First-principles data

We ran r2SCAN+rVV10 on triclinic GaSe2 (No. 1) and found that its vib. free energy (200 K) is 0.0 meV atom⁻¹.
When tetragonal Tl2HgGeTe4 (No. 121) is calculated with r2SCAN+rVV10, the vib. free energy (100 K) is 1 meV atom⁻¹.
We ran r²SCAN on Co3Ir2 (C2/m) and found that its vib. free energy (200 K) is 9 meV atom⁻¹.
We ran r²SCAN on orthorhombic TlH2PO3 (No. 33) and found that its vib. free energy (600 K) is 2 meV atom⁻¹.
We ran r2SCAN+rVV10 on AgIn2PSe2 (I-4m2) and found that its vib. free energy (50 K) is 26 meV atom⁻¹, its vib. free energy (100 K) is 19 meV atom⁻¹, its vib. free energy (200 K) is -6 meV atom⁻¹, its vib. free energy (298 K) is -43 meV atom⁻¹, its vib. free energy (600 K) is -199 meV atom⁻¹ and its vib. free energy (1000 K) is -465 meV atom⁻¹.
We ran r2SCAN+rVV10 on CuAu-ordered CuInSe2 and found that its vib. free energy (200 K) is -6 meV atom⁻¹.
We ran r2SCAN+rVV10 on CaSn5Te6 (C2/m) and found that its vib. free energy (100 K) is 5 meV atom⁻¹.
When SbP5 (Cm) is calculated with r2SCAN+rVV10, the vib. free energy (298 K) is 3 meV atom⁻¹.